Computed values

[DFT-PBE] Ga3AsSb2 (P3m1), neutral arsenic vacancy defect (v_{As}), supercell size: 24 atoms, reference: pure elements: formation enthalpy = 2.41 eV
[PET-OMat-S (machine-learned potential)] C49 HfGe2, neutral germanium vacancy defect (v_{Ge}) (6-fold site), Ge-rich limit, 30-atom supercell: formation enthalpy = 0.95 eV
[DFT (LDA)] Ga8Te3Se3S2 (Pm), neutral sulfur vacancy defect (v_{S}) (site 1 of 2), supercell size: 32 atoms, reference: pure elements (remark: doubtful: it includes the strain energy of another functional's geometry): formation enthalpy = 3.22 eV
[MACE-MPA-0+D3(BJ) (machine-learned potential)] ZrSn2GeO8 (I-4), neutral O vacancy (next to 2 Sn and 1 Zr), 24-atom cell, from the pure elements: formation enthalpy = 3.55 eV
[DFT (LDA)] Sc3InN4 (Pm-3m), neutral nitrogen vacancy defect (v_{N}) (next to 6 Sc), supercell size: 32 atoms, reference: pure elements: formation enthalpy = 4.37 eV
[PET-OMAD-S (machine-learned potential)] GeSb2Se2Te2, neutral tellurium vacancy defect (v_{Te}) (3-fold site) in a sheet, supercell size: 28 atoms, reference: pure elements: formation enthalpy = 1.13 eV
[DFT-PBE] Ga5InN6 (P3m1), neutral nitrogen vacancy defect (v_{N}) (site 5 of 6), supercell size: 48 atoms, reference: pure elements: formation enthalpy = 2.99 eV
[MACE-MPA-0 (machine-learned potential)] Al4TeSeS2, neutral sulfur vacancy defect (v_{S}) (site 2 of 2) in a sheet, supercell size: 32 atoms, reference: pure elements: formation enthalpy = 2.89 eV
[MACE-MPA-0 (machine-learned potential)] stannite Cu2CdSnS4 (I-42m), neutral Cd vacancy, 32-atom cell, from the pure elements: formation enthalpy = 1.82 eV
[revPBE] GeSi3O8 (Cmmm), neutral oxygen vacancy defect (v_{O}) (site 2 of 3), supercell size: 24 atoms, reference: pure elements (remark: doubtful: it includes the strain energy of another functional's geometry): formation enthalpy = 4.55 eV
[DFT-PBE] HfTiSi2 (P21/m), neutral titanium vacancy defect (v_{Ti}), supercell size: 32 atoms, reference: pure elements: formation enthalpy = 3.22 eV
[MACE-MPA-0 (machine-learned potential)] alpha-PbO2-type TiO2, neutral titanium vacancy defect (v_{Ti}), O-rich limit, 24-atom supercell: formation enthalpy = 4.77 eV